Nb$_{2}$VTiO$_{8}$ [Immm, No. 71] by AM05 -> density of states within about 0.4 eV of the Fermi level 0.481 states/eV per atom, spin polarisation near the Fermi level 50.15 %, largest spin moment on one atom 1.488 μB
PdNi$_{3}$O$_{4}$ [Fmmm, No. 69] by SCAN+rVV10 -> density of states within about 0.4 eV of the Fermi level 0.330 states/eV per atom
BiIn$_{2}$Sb [P4mm, No. 99] by LDA -> density of states within about 0.4 eV of the Fermi level 0.342 states/eV per atom, energy of mixing from InBi and InSb in the P4/nmm structure 2.134 meV/atom
Cu$_{9}$Au$_{2}$Pd [P$\bar{3}$m1, No. 164] by optPBE-vdW -> density of states within about 0.4 eV of the Fermi level 0.282 states/eV per atom
orthorhombic Hf8TeSeS2 [Imm2] by r2SCAN -> density of states within about 0.4 eV of the Fermi level 0.406 states/eV per atom, highest zone-centre vibration of the computed cell 321.1 cm⁻¹, energy of mixing from Hf4SeS and Hf4TeS in the P-6m2 structure 13.35 meV/atom
tetragonal Hf-Mo-W-Co compound Hf6MoWCo4 [I4/mmm] by r2SCAN -> density of states within about 0.4 eV of the Fermi level 0.801 states/eV per atom
In$_{4}$SnTe$_{7}$ [P$\bar{3}$m1, No. 164], keeping the SnSb$_{4}$Te$_{7}$ lattice by LDA -> density of states within about 0.4 eV of the Fermi level 0.408 states/eV per atom
CoGe [Pnma, No. 62] by r2SCAN -> density of states within about 0.4 eV of the Fermi level 0.742 states/eV per atom, highest zone-centre vibration of the computed cell 303.6 cm⁻¹
L12 SnPt3 [Pm-3m] by TPSS -> density of states within about 0.4 eV of the Fermi level 0.340 states/eV per atom
Mo5W [Cmmm] by HSE06 -> density of states within about 0.4 eV of the Fermi level 0.427 states/eV per atom
MgTeSe4 [P2/c] by PBEsol -> density of states within about 0.4 eV of the Fermi level 0.442 states/eV per atom, shear modulus (Hill average) 10.69 GPa, Young's modulus (Hill average) 29.46 GPa, Poisson's ratio (Hill average) 0.378, longitudinal speed of sound in a polycrystal 3.312 km/s, transverse speed of sound in a polycrystal 1.470 km/s
Re3SnS6Se2 [P3m1] by HISS+SOC -> density of states within about 0.4 eV of the Fermi level 0.314 states/eV per atom
ordered LaAl$_{0.5}$Ga$_{0.5}$ [Pm, No. 6] by HSE03 -> density of states within about 0.4 eV of the Fermi level 0.895 states/eV per atom, highest zone-centre vibration of the computed cell 272.4 cm⁻¹
ZrWN2 [P-6] by r2SCAN -> density of states within about 0.4 eV of the Fermi level 0.162 states/eV per atom
RhCuW$_{4}$Ta$_{6}$ [I4/mmm, No. 139] by r2SCAN+D3(BJ)-ATM -> density of states within about 0.4 eV of the Fermi level 0.690 states/eV per atom, energy of mixing from Ta3W2Cu and Ta3W2Rh in the P4/mmm structure 5.482 meV/atom
NiMgO$_{2}$ [P4/mmm, No. 123] by PBEsol -> density of states within about 0.4 eV of the Fermi level 0.437 states/eV per atom, spin polarisation near the Fermi level -7.98 %, largest spin moment on one atom 0.266 μB
PtRuTi$_{4}$Si$_{4}$ [C2/m, No. 12] by LDA (VWN) -> density of states within about 0.4 eV of the Fermi level 0.739 states/eV per atom
LaLuAg2Cu2Zn6 [Imm2] by HSE06 -> density of states within about 0.4 eV of the Fermi level 0.397 states/eV per atom
AuPtRhMn [Pmmm, No. 47] by LDA (VWN) -> density of states within about 0.4 eV of the Fermi level 1.008 states/eV per atom, largest spin moment on one atom 3.663 μB
Pb$_{3}$SnIn$_{4}$ [C222, No. 21] by r2SCAN -> density of states within about 0.4 eV of the Fermi level 0.482 states/eV per atom, highest zone-centre vibration of the computed cell 93.54 cm⁻¹, energy of mixing from InSn and InPb in the I41/amd structure 1.907 meV/atom
GaAlTa$_{8}$Ge$_{2}$ [P422, No. 89], biaxially strained by -2.4% in the (001) plane by r2SCAN+SOC -> density of states within about 0.4 eV of the Fermi level 0.511 states/eV per atom, energy relative to the unstrained cell 23.11 meV/atom, mean in-plane stress, positive in tension -9.038 GPa
SrPtZnSi2 [F222] by LDA -> density of states within about 0.4 eV of the Fermi level 0.357 states/eV per atom
Sn$_{3}$NbS$_{8}$ [P$\bar{3}$m1, No. 164], at p = 0.5 GPa by r2SCAN+D3(BJ) -> density of states within about 0.4 eV of the Fermi level 0.287 states/eV per atom
AgIr$_{2}$Cd$_{3}$ [P4/mmm, No. 123] by LDA -> density of states within about 0.4 eV of the Fermi level 0.529 states/eV per atom